Computed values

Ce$_2$NiCrS$_5$ (Cmc2$_1$) was studied in DFT-r2SCAN, where its theoretical VBM–CBM gap equals 0.00 eV.
LiCe$_4$S$_5$ (I4/m) was studied in DFT-r2SCAN, where its theoretical VBM–CBM gap equals 0.00 eV.
Within DFT-HSE06, K$_4$La$_3$PuS$_8$ (R$\bar{3}$m) is found to have a theoretical VBM–CBM gap of 2.60 eV.
WFe3 (P4/mmm) was studied in DFT-HSE06, where its theoretical VBM–CBM gap equals 0.00 eV.